DFT results

Crystal & Symmetry & System & Theory & Result & observed \\
\hline
epsilon-Ag3Sn & - & Zn atom occupying an Ag lattice site (site 2 of 2), 1/24 substitution & PBE & lattice parameter a 4.849 Å; unit-cell edge length b 6.090 Å; c lattice constant 5.253 Å; mean dopant-site bond length (CN = 12) 2.997 Å; lattice volume change on a per-atom basis -0.183 % & - \\
BAs & P-6m2 & - & rev-vdW-DF2 & lattice parameter a 3.371 Å; c lattice constant 7.409 Å; density ρ 3.904 g/cm3; average nearest-neighbor distance ⟨dNN⟩ 1.946 Å; average interlayer spacing 3.704 Å & BAs (F-43m): density = 5.22 g/cm³ \\